{"formula": "O6PbSn2Sr", "sg": "#121", "xc": "PBEsol", "electron effective mass [mₑ]": 0.43}